Si_Mo–V_S complex in free-standing monolayer 2H-MoS$_2$
functional: HSE06
remark: not checked against measurements
formation energy when neutral (from diamond-structure Si, bcc Mo and α-S): 5.30 eV

amorphous indium zinc oxide with an atomic In:Zn ratio of 5:1, O atom (bonded to 3 In and 1 Zn at 2.05 to 2.15 Å), pristine, quenched model 7
functional: LAK on r2SCAN geometries
remark: such values missed their lab check; a learned potential made the glass
¹⁷O quadrupolar coupling constant C_Q: 2.80 MHz

O interstitial defect in the vicinity of the orthorhombic HfO$_2$(100)/a-SiO$_2$ interface, 0.1 Å into the orthorhombic HfO2 from interface 1, bonded to 1 Hf + 1 O at charge +1, bonded to 1 Hf + 1 Si at charge -2
functional: HSE06
remark: one site in one model; this method missed its lab check
ε(+1/0) above the valence band of orthorhombic-phase HfO$_2$: 1.75 eV
(+1/0) thermodynamic charge transition level referenced to the conduction-band minimum of orthorhombic HfO$_2$, positive downward: 4.28 eV
trap energy E$_T$ − E$_V$ for the +1/0 transition, with respect to the a-SiO$_2$ valence band: 2.31 eV
(+1/0) charge transition level below the CBM of amorphous SiO$_2$: 5.16 eV
ε(0/-2) above the valence band of orthorhombic-phase HfO$_2$: 2.17 eV
(0/-2) thermodynamic charge transition level referenced to the conduction-band minimum of orthorhombic HfO$_2$, positive downward: 3.86 eV

reaction Mo(CH2CHCH2)Cp(CO)2* → Mo(cyclo[CCHCHCHCH])(CH2CHCH2)(CO)2* + H* on Mo(111)
functional: r2SCAN+rVV10//rev-vdW-DF2
remark: this method puts whole depositions too far uphill
reaction energy at infinite separation of the adsorbed species: -0.14 eV

one Ag adatom at the triangular-microfaceted B step of the Zr(0001) surface
functional: transition-state theory on r2SCAN+rVV10 with PBEsol's prefactor
remark: this method missed its lab check on barriers; the slab's magnetism may be an artefact; only a scale, as the barrier is under 3 kT
terrace hopping rate per path at 100 °C: 9.2e+10 s⁻¹
terrace hopping rate per path at 250 °C: 2e+11 s⁻¹
terrace hopping rate per path at 400 °C: 3e+11 s⁻¹

NH$_2$- and NH-covered beta-phase Si$_3$N$_4$(0001) (6.0 and 6.0 per nm², respectively), O atom (in a molecule with no bond to the surface; bonded to H and C; accepting an H bond from N, donating an H bond to N) of intact adsorbed BuOH, adsorbed at an areal density of 0.67/nm²
functional: HSE06 ΔSCF on r2SCAN+rVV10 geometries
remark: its lab check passed, but had no case like this
O 1s binding energy (referenced to the vacuum level of the adsorbate-free surface, calibrated to one measured line): 536.10 eV

amorphous In-Ga-Zn oxide (In:Ga:Zn = 3:1:1), O atom (bonded to 2 In and 1 Ga at 1.89 to 2.20 Å), defect-free, quenched sample 6
functional: r2SCAN with semicore states
remark: such values missed their lab check; a learned potential made the glass
¹⁷O quadrupolar coupling constant C_Q: 6.38 MHz

a Si vacancy near the interface of SiO2 on relaxed Si0.75Ge0.25(001), 7.9 Å into the Si0.75Ge0.25 from interface 1, at a site bonded to 1 Ge + 3 Si, Fermi level at the VBM of Si0.75Ge0.25, against Si
functional: HISS
remark: one site in one model; not checked against measurements
E$_{form}$(q = +2): 4.45 eV
E$_{form}$(q = +1): 4.25 eV
E$_{form}$(q = 0): 4.52 eV
E$_{form}$(q = -2): 6.16 eV

amorphous indium zinc oxide with an atomic In:Zn ratio of 2:1, O atom (neighbours In at 2.09 Å (which has 4 O), In at 2.15 Å (5 O), In at 2.20 Å (4 O); 2.6 Å from the defect) at an O vacancy with one H 2.6 Å away (charge 0; as H on metal; the missing O was bonded to 3 In and 1 Zn; the metals nearest to the vacant site are In at 1.8 Å, Zn at 1.9 Å, In at 2.2 Å, In at 2.7 Å and In at 3.4 Å)
functional: HSE06 on r2SCAN geometries
remark: a learned potential made the glass; the structure isn't a minimum in HSE06; it may ionize in a larger cell; this form is never the stable one in HSE06
s-like net spin within the atom's PAW radius: 0.004 electrons
on-site p spin magnetisation within the PAW radius: 0.052 electrons

diamond cubic elemental silicon (Fd$\bar{3}$m), Ge$_{\mathrm{Si}}$–C$_{\mathrm{i}}$ center, M$_{tot}$ = 0 μ_B at q = 0, M$_{tot}$ = 1 μ_B at q = -1
functional: HISS
remark: such values missed their lab check
emission bandwidth at 0 K for hole capture by a center of charge -1: 0.17 eV

polar orthorhombic ZrO$_2$ (space group 29) with cation-site La at 6.25% and compensating O vacancies on 1.56% of the O sublattice, (001) film biaxially strained by +2%, one Zr$_{30}$La$_2$O$_{63}$ SQS, P reversal in 32 f.u., lowest path found, path unconstrained
functional: LDA
remark: not checked against measurements
ΔE$_{sw}$ (switching barrier): 34.7 meV per formula unit

S-doped BAs (F-43m, 6.25% of As sites substituted, 2.3×10²¹ cm⁻³), periodic charge-neutral doping, pristine r2SCAN lattice constants, SOC not included
functional: r2SCAN
remark: the same calculation in HSE06 missed its lab check
calculated E$_g$(doped) − E$_g$(undoped), taken between host-like band edges: 0.003 eV

α-gallium mononitride, Li$_{\mathrm{Ga}}$–Sc$_{\mathrm{Ga}}$ center, M$_{tot}$ = 1 μ_B at q = -1, M$_{tot}$ = 0 μ_B at q = -2
functional: r2SCAN
remark: such values missed their lab check
ħω_eff, charge state q = -1, along the -1/-2 configuration coordinate: 29 meV
E$_{rel}$ (q = -2, from the q = -1 geometry): 0.49 eV
HR factor, q = -2, starting at the q = -1 geometry: 9.5
ħω_eff, charge state q = -2, along the -1/-2 configuration coordinate: 43 meV
PL band width W(0 K) for electron capture by the -1 state: 0.42 eV

m-hafnium(IV) oxide, Ta$_{\mathrm{Hf}}$–H$_{\mathrm{i}}$ center, M$_{tot}$ = 0 μ_B at q = 0, M$_{tot}$ = 1 μ_B at q = -1
functional: HISS
remark: such values missed their lab check
E$_{em}$ for electron capture at q = 0 (vertical, if radiative): 0.06 eV
vertical electron photoionization energy of the defect in charge state -1: 2.01 eV

fluorinated bixbyite Y2O3(111), with 3.1 F per nm², reaction Y(NMe2)* + F* + Ga(NMe2)3(g) → Y(NMe2)2* + GaF(NMe2)2(g) at a top Y atom (originally bonded to 3 O and 3 F), 1.94 nm² cell
functional: HSE06-D3(BJ)//r2SCAN+rVV10
remark: not checked against measurements; a state may be metastable
ΔE$_{uptake}$ of the ligand: 1.27 eV

heterogeneous reaction W(CO)$_6$(gas) + 6 CH$_3$OH(gas) → W(solid) + 12 HCHO(gas)
functional: optB88-vdW//rev-vdW-DF2
remark: this method missed its lab check, putting depositions too far uphill
electronic reaction energy ΔE$_r$: 9.43 eV
Δ$_r$G at 200 °C, p$_i$ = 1 bar for every gas: 5.12 eV
Δ$_r$G at 300 °C, p$_i$ = 1 bar for every gas: 4.41 eV
Δ$_r$G at 400 °C, p$_i$ = 1 bar for every gas: 3.71 eV

zinc-blende gallium monophosphide, Er$_{\mathrm{Ga}}$
functional: r2SCAN
erbium Bader net charge at a total defect charge of 0: 1.72 e

bare AlN(10-10), ordered monolayer of the carboxylic acid C8H8O2 (R-COOH → RCOO* + H*, R = benzyl, H* on a surface anion), 2.59 molecules per nm², 2 per cell
functional: BEEF-vdW on rev-vdW-DF2 geometries
remark: not checked against measurements
monolayer formation energy per molecule from the uncoated substrate and the vapor (negative values favorable): -4.59 eV

bare Ru(0001), surface Ru atom (bonded to 9 Ru, and to 2 C of the adsorbate; 0.2 Å above the adsorbate-free surface's top heavy atom; one of 2 alike) beside intact adsorbed dicobalt hexacarbonyl tert-butylacetylene, coverage 0.63 per nm²
functional: r2SCAN+rVV10
remark: partly dissociated, with a bond stretched by over 18%
shortest Ru–Ru bond length: 2.68 Å
maximum bond distance r$_{max}$(Ru–Ru): 2.77 Å
minimum Ru–C bond distance to the adsorbed species: 2.12 Å
longest Ru–C(ads) bond length: 2.28 Å

monoclinic gallium sesquioxide, Be$_{\mathrm{Ga}}$–Zr$_{\mathrm{Ga}}$ center, charge 0, at a 4-fold site of Ga and a 6-fold site of Ga, C1 symmetry, atom: the defect's Be, with 4 O as neighbours
functional: RPBE at r2SCAN's lattice
Einstein wavenumber ν̃_E in the stiffest direction with the remaining atoms held fixed: 699 cm-1

B at the coincidence-lattice interface between Cu(111) and Si-terminated 3C-SiC(111), 0.72 nm² of interface per solute atom, surface cell ratio 13:9, relative rotation 13.9°, residual SiC strain -1.4% / -1.4%
functional: PBEsol
remark: not checked against measurements; an idealized interface, with no sites tried inside the SiC
solute trapping energy at the most stable trap site relative to an interstitial site in bulk Cu, negative if trapped: -1.01 eV

low-cristobalite SiO$_2$(101) (single-silanol coverage: 4.9 nm⁻²), band of the rock of CH3 bonded to N (mixed with the antisymmetric N-C stretch of CH3 bonded to N; the 3rd highest in wavenumber of 3 such; one mode per cell) at the reacting site after the step O-SiMe3* + Sn(NMe2)4 → O-Sn(NMe2)3* + SiMe3(NMe2) (earlier: SiMe3(NMe2) binds at O-H and loses NMe2 as HNMe2), computational cell 1.6 nm² in area
functional: r2SCAN+rVV10
remark: not checked against measurements; the product may have lower forms
infrared band strength per cell for out-of-plane polarisation: 2.8 km/mol

CF$_3$C(O)CO adsorbed on the Ir (100) facet
functional: rev-vdW-DF2
nearest surface Ir distance from adsorbate C: 2.03 Å
nearest surface Ir distance from adsorbate O: 2.09 Å
r$_{max}$(O–C), adsorbate-internal bonds: 1.42 Å
maximum C-C bond length within the adsorbate: 1.54 Å
d(C–F) in the adsorbate: 1.35 Å

bromellite (beryllium monoxide), B$_{\mathrm{Be}}$–B$_{\mathrm{Be}}$ center, charge state -2
functional: r2SCAN
remark: leaves out electrons in basins with no nucleus
average Bader charge of 2 O atoms 2.7 Å from the defect center: -1.69 e
q$_{Bader}$(O) for one atom 3.1 Å from the defect center: -1.68 e
q$_{Bader}$(Be) for one atom 3.1 Å from the defect center: 1.72 e
q$_{Bader}$(Be) for one atom 3.2 Å from the defect center: 1.73 e
q$_{Bader}$(Be) for one atom 3.3 Å from the defect center: 1.72 e
q$_{Bader}$(Be) for one atom 3.4 Å from the defect center: 1.72 e

CsCl-type RuAl(110)–N–CsCl-type RuAl(110) junction with 12.7 N atoms per nm², sequence from the lowest layer up, close-packed atomic rows parallel to each other
functional: RPBE
remark: the same calculation in r2SCAN missed its lab check; an idealized interface; a lower structure may exist
work of separation for the easiest cleavage plane: 2.25 J m⁻²

aqueous conversion of [Fe(C2H8N2)2(H2O)2]²⁺ (octahedral, quintet, ligand bound by 4 amine N) to [Fe(C2H8N2)2(H2O)]²⁺ (trigonal bipyramidal, quintet, ligand bound by 4 amine N), balanced by liquid water; ligand, in any protonation state: ethylenediamine
functional: PBE0-D3(BJ)/SMD//B3LYP-D4 with no outer waters
remark: not checked against measurements
ΔG°(25 °C): 7.8 kJ/mol

HF attack on an InCl$_2$(H$_2$O)-PH$_2$ cluster representing InP with In–P bond rupture in aqueous medium, plus 3 explicit H2O, etchant conc. 1 M, route beginning with attachment of the incoming group to the metal
functional: ωB97M-V/C-PCM//B3LYP-D4
remark: this method missed its lab check; the metal has fewer neighbors than in many solids, so may react far more easily than its film; the metal may hold too few waters; ωB97M-V's barriers on metals are below measured ones
ΔG‡ at 25 °C (maximum rise in G from the reactants or any prior minimum): 53.0 kJ/mol
per-bond log10 TST rate (rate in s⁻¹) for 1 M etchant at T = 25 °C: 3.5

GaAs (110) surface, bare before adsorption, with 3.0 × 10¹⁴ H atoms/cm² adsorbed, periodic surface cell, 1.35 nm² in area
functional: r2SCAN+rVV10
back-bond scission count per cell: 0

elementary step AlH$_2$(N(CH$_3$)$_3$)* → AlH(N(CH$_3$)$_3$)* + H* over the Al-terminated NiAl(100) slab
functional: r2SCAN+rVV10//rev-vdW-DF2
remark: this method puts whole depositions too far uphill
reaction energy at infinite separation of the adsorbed species: -0.18 eV

S out-diffusion at the stepped Rh(211) surface, 1.4 S atoms/nm², from the most stable subsurface site within 2.15 Å of the surface to the most stable surface site
functional: BEEF-vdW + harmonic transition-state theory on rescaled rev-vdW-DF2 geometries and vibrations
remark: not checked against measurements; a host atom moved far off its site; rough, as the saddle is mainly a motion of other atoms; the saddle leads to a state with a displaced host atom
decimal logarithm of the rate constant k in reciprocal seconds at 200 °C: 10.3
decimal logarithm of the rate constant k in reciprocal seconds at 300 °C: 10.8
decimal logarithm of the rate constant k in reciprocal seconds at 400 °C: 11.1

Si$_{44}$O$_{66}$ model of amorphous SiOₓ with x = 1.5, reaction Si-Si + HCl → Si-Cl + H-Si of one molecule with one Si-Si bond, attack on Si bonded to 3 O and 1 Si at one representative 2.37 Å bond, displacing Si bonded to 2 O and 2 Si at 99°, 109° and 117° to the breaking bond
functional: PBE0-D3(BJ) on r2SCAN+rVV10 geometries
remark: barely checked against measurements; the glass is a bond-switching model; other bonds change too; probably about 0.2 eV too low, to judge by coupled cluster on molecules
reaction barrier measured from the free molecule and the empty glass: 2.05 eV
activation energy relative to the molecule's lowest-energy state next to the bond: 1.19 eV

amorphous In-Ga-Zn oxide (In:Ga:Zn = 1:3:6), O atom (bonded to 2 In, 1 Ga and 1 Zn; 2.82 Å from the defect) at an O vacancy with one H 2.4 Å away (charge -1; as H on metal; the missing O was bonded to 2 In, 1 Ga and 1 Zn; the metals nearest to the vacant site are In at 1.7 Å, Ga at 1.9 Å, Zn at 2.3 Å, In at 2.6 Å and Zn at 3.4 Å)
functional: LAK on r2SCAN geometries
remark: such values missed their lab check; a learned potential made the glass; it may ionize in a larger cell; metals trap two of the electrons, and in HSE06 such forms are almost never as stable as charge +1
¹⁷O quadrupolar coupling constant C_Q: -1.98 MHz